[r²SCAN] MgScNb2N4 (magnesium scandium niobium nitride) in #10, O_N center (next to 2 Mg, 3 Nb and 1 Sc), substitution level 1/16 (remark: doubtful: the cells may differ in a second way, such as a distortion that only some of them made, so their differences needn't come from the stated change): energy of substitution = -2.8 eV
[PBEsol] intermetallic ZrFe2Sn in #225 (remark: doubtful: two programs disagree under PBEsol): optical reflectance for 589 nm light = 45.32 %, 589 nm extinction coefficient = 2.249
[PBEsol] ordered Mg0.5Cd0.5S(100) surface in #33, film thickness 7.1 Å: ionization potential (IP) = 6.3 eV
[LDA] PdAgF6 (palladium silver fluoride) in #2 (remark: doubtful: the average over energy may be far from the value at the Fermi level itself, and can even change the other way): DOS within ~0.4 eV of EF = 0.602 states/eV per atom